First-principles data

Within DFT (r2SCAN), TiLu$_{2}$O$_{5}$ (#11) is found to have an E$_{f}$ of -3.69 eV atom⁻¹. Within DFT-PBE, RuWP (#62) is found to have an E$_{f}$ of -0.36 eV atom⁻¹. Within DFT (r2SCAN), VAlLiO$_{3}$ (#5) is found to have an E$_{f}$ of -2.64 eV atom⁻¹. Mg$_{4}$Mn$_{5}$As$_{6}$O$_{24}$ (#14) was studied in DFT (r2SCAN), where its E$_{f}$ equals -1.93 eV atom⁻¹. Within DFT (r2SCAN), GaLuSrO$_{4}$ (#62) is found to have an E$_{f}$ of -3.04 eV atom⁻¹. Within DFT (r2SCAN), Sc$_{4}$EuS$_{5}$ (#166) is found to have an E$_{f}$ of -2.16 eV atom⁻¹. Within r2SCAN+rVV10, Ag$_{17}$Te$_{2}$ (#2) is found to have an E$_{f}$ of 0.00 eV atom⁻¹. FeRbF$_{4}$ (#57) was studied in r2SCAN+U, where its E$_{f}$ equals -2.84 eV atom⁻¹.